First-principles data

compound & symmetry & functional & remark & maximum zone-center phonon frequency (no LO-TO splitting) [1/cm] \\
\hline
Pb$_2$TeCl$_2$ & R$\bar{3}$m & rVV10 & without LO-TO splitting & 171 \\